- 5-layer stack of BN in Ab Ca Ab Ba Ac stacking, stacking written from the bottom layer up, anion sites capitalized: r²SCAN+rVV10 (remark: not checked against measurements) CBM at M vs. vacuum (top surface) -1.098 eV, contribution of layer 1 from the bottom to the conduction band minimum 3 %, contribution of layer 2 from the bottom to the conduction band minimum 14 %, contribution of layer 3 from the bottom to the conduction band minimum 34 %, contribution of layer 4 from the bottom to the conduction band minimum 36 %, contribution of layer 5 from the bottom to the conduction band minimum 13 %
- 5-layer stack of WS2 in AbA CaC AbA BcB CbC stacking, stacking written from the bottom layer up, anion sites capitalized: HSE06 on r²SCAN+rVV10 geometries (remark: not checked against measurements) CBM energy at the K point referenced to the top-surface vacuum level -3.902 eV, contribution of layer 1 from the bottom to the conduction band minimum 0.00 %, contribution of layer 2 from the bottom to the conduction band minimum 100 %, contribution of layer 3 from the bottom to the conduction band minimum 0.00 %, contribution of layer 4 from the bottom to the conduction band minimum 0.00 %, contribution of layer 5 from the bottom to the conduction band minimum 0.00 %